Computed values

- Tb₄Ba₃O₉ (space group P2₁): r2SCAN bulk modulus 110 GPa
- Tl₂Pt₃Sb (space group P6/mmm): r2SCAN+rVV10 formation energy -0.06 eV per atom
- NbTiTe₃ (space group Cm): r2SCAN+D4 bulk modulus 37 GPa
- MnGeO₄ (space group Cmmm): r2SCAN formation energy -1.91 eV per atom
- Bi₃CaBaNa₂ (space group P2₁3): PBEsol mass density 5.89 g/cm³, formation energy ΔEcp relative to the most competing phases 163 meV/atom, Fermi-level density of states 0.51 per eV per atom
- Ta₂CP (space group P6₃/mmc), spin-orbit: if heavy: Ziman's formula (on r2SCAN's electron-phonon coupling, with PBEsol's spin-orbit correction) temperature coefficient of the phonon-limited resistivity at 300 K (r2SCAN, with any spin-orbit correction) 0.403 % per K
- GeSb₂ (space group P3̄m1), (011̄1) facet: r2SCAN+rVV10 vacuum work function 4.30 eV
- ScTa3S6 (space group R32), temperature: 300: HSE06 component of the lattice thermal conductivity tensor along c at 300 K (DFT-HSE06, BTE) 12.18 W/m-K
- In₂NbTi₂Ca (space group P4/mmm), spin-orbit: if heavy: r2SCAN with the coupling to phonons Sommerfeld constant from r2SCAN with any spin-orbit coupling correction included 16.66 mJ/(mol K²)
- PSe₂ (space group P3̄m1): optB86b-vdW formation energy ΔEcp relative to the most competing phases 39 meV/atom
- Ga₂HgSe₂ (space group R3̄m): DD-RSH-CAM with spin-orbit coupling calculated difference between the lowest direct and fundamental band gaps (E_dir − Eg) in DD-RSH-CAM 0.17 eV
- BN (boron nitride) (space group P6₃mc), temperature: 300, grain: 20: HSE06 maximum directional lattice thermal conductivity κ_lat at T = 300 K (BTE with HSE06 force constants) 147.25 W/m-K, isotropic average of κl at 300 K in the absence of isotopic disorder (HSE06 Boltzmann transport calculation) 90.69 W/m-K, Γ_4ph/Γ_total of heat-carrying modes (300 K, BTE, HSE06) 6.1 %, phonon mean free path at 50% cumulative lattice thermal conductivity at 300 K (BTE, HSE06) 328.5 nm, a-axis lattice thermal conductivity at 300 K (BTE, HSE06) 54.36 W/m-K, HSE06 phonon thermal conductivity in the b direction at 300 K from Boltzmann transport theory 54.36 W/m-K [lab value: BN (h-BN, P63/mmc): thermal conductivity 602 W/(m K) (in the basal plane, 298 K, trilayer, uncertainty 247)]